First-principles data

compound	symmetry	case	functional	remark	formation energy [eV]
trigonal Se	P3221	neutral H interstitial, 27-atom cell, from the pure elements	PET-OMat-S+D3(BJ) (machine-learned potential)	-	0.77
Zn2SeTe	P3m1	neutral Zn-on-Te antisite, 36-atom cell, from the pure elements	PBE	doubtful: it includes the strain energy of another functional's geometry	2.80
Ti2AlN	Cmcm	neutral N vacancy, under -0.5% of biaxial strain in the (10-10) plane (on the ordered crystal's own axes), 32-atom cell, from the pure elements	r2SCAN+rVV10	doubtful: it includes the strain energy of another functional's geometry	5.12
ordered AlP0.25As0.75	Pmm2, no. 25	neutral As_P, 32-atom supercell, elemental reference states	r2SCAN	-	0.21